{"compound": "diamond cubic Si", "space_group": "Fd-3m", "system": "Ge_Si–N_i pair, charge 0, spin 1/2, about Cs symmetry, nucleus: Si with 1 N at 1.77 Å and 4 Si at 2.33 to 2.66 Å, 2.66 Å from the atom with the most spin", "method": "DD-PBE0 on HSE06 geometries", "site spin magnetisation (Voronoi-cell integration) [electrons]": 0.026}